1. CaNa5SbSn (space group P-6m2): derived from G0W0@r2SCAN (with r2SCAN's spin-orbit coupling added) calculated mismatch between 0.8 eV and the gap by G0W0 with spin-orbit coupling 0.02 eV